Computed values

Crystal, Space group, Functional, Remark, Enthalpy of formation [eV/atom]
C4H5AsO4S, P-1, rVV10, -, -0.43
WTa4Te10, R3m, N12, doubtful: it includes the strain energy of another functional's geometry, -0.33
Ca2CdSbBi, Cmc21, SOGGA, doubtful: it includes the strain energy of another functional's geometry, -0.71
Au2CuZn, P4/mmm, r²SCAN, -, -0.15